{"compound": "Mo", "space_group": "Im-3m", "system": "Sn on Mo's site at the top of the slip by 1/2[1-11] on (110)", "method": "r2SCAN", "Bader charge of Sn (on the site nearest the fault plane) [e]": -0.25, "distance from Sn to its nearest atom (on the site nearest the fault plane) [Å]": 2.788, "Bader charge of Sn (far from the fault) [e]": -0.23, "distance from Sn to its nearest atom (far from the fault) [Å]": 2.801, "relaxation volume (far from the fault) [Å³]": 4.0}